With r²SCAN, we obtain for Cs2 K1 La3 Te6 (C2/m) a ⟨d⟩ from the La site to its 6 NNs of 3.263 Å. With r²SCAN, we obtain for La2 S3 (C2/m) a ⟨d⟩ from the La site to its 6 NNs of 2.917 Å. With r²SCAN, we obtain for LaAlTa2O8 (P2/m) a ⟨d⟩ from the La site to its 6 NNs of 2.377 Å.